First-principles data

Si dangling bond with mixed back-bonding (two C, one N) near nitrided-SiO₂-covered 4H-SiC(112̄0), 0.6 Å into the 4H-SiC from interface 1, total charge 0, reaction: Si-H + HCl → Si-Cl + H2 by r2SCAN+rVV10 + transition-state theory with a kT/h prefactor (remark: one path at one site in one model; not checked against measurements) -> log10 of the zero-point-energy-corrected forward reaction frequency in Hz (s⁻¹) at 125 °C 6.4, log10 of the zero-point-energy-corrected forward reaction frequency in Hz (s⁻¹) at 400 °C 9.3, log10 of the backward rate constant in s⁻¹, including ZPE correction, at 125 °C -7.3, log10 of the backward rate constant in s⁻¹, including ZPE correction, at 400 °C 1.2
an isolated pair of neutral In and Xe atoms, lowest electronic state found, spin-unrestricted by scalar-relativistic Hartree-Fock (remark: unlike r2SCAN's) -> N_α − N_β at R = 0.8 Å 5
V_O filled by one H in amorphous In-Zn-O, In:Zn = 2:1, average over sites, Fermi energy at the conduction band bottom, with respect to ½O₂ and ½H₂ by DFT-r2SCAN (remark: a learned potential made the glass; not checked against measurements) -> charged-state formation energy (q = +1) 2.42 eV
Ta₂N (P3̄1m, #162), H interstitial migration, highest saddle point for diffusion in the (001) plane, H coordinated by 3 Ta and 1 N by DFT-r2SCAN (remark: rough, from a coarse k-mesh) -> relaxation volume 2.4 Å³
antipolar Pbca phase of ZrO₂ with Y and Nb substituted on 6.25% and 6.25% of the cation sites, respectively, polar-phase (001) in-plane lattice, ε_∥ = 0%, this phase in its lowest-energy epitaxial orientation, single quasirandom Zr₂₈Y₂Nb₂O₆₄ supercell by r2SCAN+rVV10 -> ECN of Y 6.9, mean bond length around Y 2.265 Å, ECN of Zr 6.8, mean bond length around Zr 2.149 Å, ECN of Nb 6.7, mean bond length around Nb 2.053 Å
clean Si(100)-p(2×2) with buckled dimers, Cl atom (bonded to Si, and to Si of the surface) of intact adsorbed SiMe2Cl2, coverage = 0.85/nm2 by r2SCAN on r2SCAN+rVV10 geometries (remark: at best metastable, as a reacted form is lower) -> Cl Bader charge (ground state) -0.75 e, final-state partial charge on Cl from Bader analysis, including the charge of the core hole -0.07 e, increase in the adsorbate's Bader electron population with the core hole (an overestimate of the charge transfer) 0.18
the transition state of the gas-phase reaction Mo(MeCp)(CO)2(NO) + Si(NH2)4 → Mo(NH2)(CO)2(NO) + Si(NH2)3(cyclo[C(CH3)CHCHCHCH]), singlet path, step 2 of 2; second reactant: a molecular model of an amino group; surface modeled: silicon nitride by ωB97X-D3(BJ) (remark: another of the model's groups binds in the highest saddle, which may lie too low) -> r(Si–C) for the bond made in the reaction 1.90 Å, MBO(Si–C) for the bond formed during the reaction 0.88
clean W(110) surface, Mo(C6H6)2 adsorbed on a full inhibitor layer of acetic acid (bound by AcOH → C2H3O2* + ½ H2; 7.4 per nm²), 1.48 nm² supercell by transition-state theory on r2SCAN+rVV10 (remark: not checked against measurements; a structure isn't fully relaxed; with estimated vibrations) -> log10 of the molecular desorption rate constant in s⁻¹ at 150 °C 12.4
AlN(10-10), with one NH2 on each top Al and one H on each top N, band of the torsion of NH2 bonded to Al (mixed with the rock of NH2 bonded to Al; wag of NH2 bonded to Al; one mode per cell), 0.9 nm² cell by DFT-PBEsol (remark: not checked against measurements; rough, from few k-points) -> IR band intensity per simulation cell (sum over both field directions parallel to the surface) 96 km/mol
InGaZnO₄ (P2/m, #10), complex of an Al-for-Ga substitution and the O self-interstitial (Al(Ga)–Oᵢ), Ga and Zn ordered in rows, charge +1, spin 1/2, about Cs symmetry, nucleus: In with 6 O at 2.09 to 2.27 Å, 3.01 Å from the atom with the most spin, mean of 2 alike by r2SCAN on HSE06 geometries -> NQCC of ¹¹⁵In 177 MHz, ∫(ρ↑ − ρ↓) dV over the atom's Voronoi cell 0.004 electrons
a-Al₂O₃ (7.2 OH/nm²), MoO2Cl2 adsorbed on a full inhibitor layer of benzenethiol (bound by PhSH + OH* → C6H5S* + H2O; 2.7 per nm²), 1.11 nm² supercell by transition-state theory on HSE06-D3(BJ)//r2SCAN+rVV10 (remark: not checked against measurements; one patch of a glass that a learned potential made; the slab has a lower form; with estimated vibrations) -> Arrhenius activation energy of molecular desorption at 400 °C 1.28 eV, log10 of the molecular desorption rate constant in s⁻¹ at 250 °C 4.9, log10 of the molecular desorption rate constant in s⁻¹ at 400 °C 7.7, log10 of the molecular desorption rate constant in s⁻¹ at 550 °C 9.4
isolated system of one neutral rubidium atom and one neutral tungsten atom, lowest electronic state found, relative to the separated-atom limit by scalar-relativistic MP2 (remark: not checked against measurements) -> E_int at R = 0.6 Å 1681.1 eV, E_int at R = 0.7 Å 951.2 eV, E_int at R = 0.8 Å 572.6 eV, E_int at R = 0.9 Å 356.1 eV, E_int at R = 1 Å 225.3 eV
isolated system of one neutral argon atom and one neutral iron atom, lowest state found, V(r)/(Z_1Z_2e²/4πε_0r) by scalar-relativistic r2SCAN (remark: not checked against measurements) -> screening function at an interatomic distance of 0.2 Å 0.265, screening function at an interatomic distance of 0.25 Å 0.207, screening function at an interatomic distance of 0.3 Å 0.162, screening function at an interatomic distance of 0.35 Å 0.127, screening function at an interatomic distance of 0.4 Å 0.101, screening function at an interatomic distance of 0.45 Å 0.0817
2H-MoSe₂, Ge-for-Mo substitution (GeMo) by r2SCAN+rVV10 with HSE06 band edges (remark: a charge may not be stable) -> transition level ε(+/0) measured from the VBM 0.03 eV, transition level ε(+/0) measured down from the CBM 1.37 eV
the gas-phase reaction Si(NMe2)3(OiPr) → Si(NMe2)3 + OiPr by a collision-limit estimate on r2SCAN-D4//PBE0-D3(BJ) (remark: not checked against measurements) -> common logarithm of an upper bound on the high-pressure-limit rate constant in s⁻¹ at 200 °C -31.5, common logarithm of an upper bound on the high-pressure-limit rate constant in s⁻¹ at 300 °C -22.3, common logarithm of an upper bound on the high-pressure-limit rate constant in s⁻¹ at 400 °C -15.9
amorphous InGaZnO_x (In/Ga/Zn molar ratio 1/4/1), In atom (bonded to 5 O; 3.42 Å from the defect) at an O vacancy holding one H (charge +1; as H on metal; the missing O was bonded to 1 In and 2 Ga; nearest metals Ga at 1.7 Å, Ga at 1.9 Å, In at 2.2 Å, Ga at 3.4 Å and In at 3.4 Å) by LAK on r2SCAN geometries (remark: such values missed their lab check, which had only other elements; a learned potential made the glass) -> quadrupole coupling constant C_Q of ¹¹⁵In 251 MHz